Calculated properties

Crystal & Space group & Case & Functional & Surface energy [J/m2] \\
\hline
LaCu2 & P6/mmm & (10-12) surface & r²SCAN & 1.13 \\
strontium ruthenium silicide SrRuSi & P4/nmm & (001) surface & GGA-PBE & 0.25 \\